Calculated properties

crystal & symmetry & case & theory & result \\
\hline
Ni-Pb compound NiPb₂ & Pnnm, no. 58 & at the lattice parameters of NiSb₂ & SCAN & near-Fermi-level density of states (DOS, window half-width ≈ 0.2 eV) 0.530 states/eV per atom \\
Th-Pt compound ThPt₃ & Pm3̄m, no. 221 & - & DFT (LDA) & volume per atom 18 A^3/atom \\
Sn₃SSe₂ & P3̄m1, no. 164 & - & PET-MAD-S 1.6 (machine-learned potential) & heat of formation -0.4 eV/atom \\
HfV₃C₄ (hafnium vanadium carbide) & C2/m, no. 12 & - & GFN1-xTB (tight binding) & lowest zone-center optical phonon frequency (negative if imaginary) 140.8 cm-1 \\